CF2/cubic TaN(100) adsorption system (bare surface, distorted), molecular adsorption, coverage 0.65 nm⁻²; vdW-DF2 (remark: the thin slab distorts; the surface is metastable, as it has a lower form; at best metastable, as a reacted form is lower in r2SCAN+rVV10); minimum C-Ta distance between adsorbate C and surface Ta 2.27 angstrom
CO adsorbed on bare Ta(110), coverage 0.81 per nm², intact; RPBE; minimum C-Ta distance between adsorbate C and surface Ta 2.03 angstrom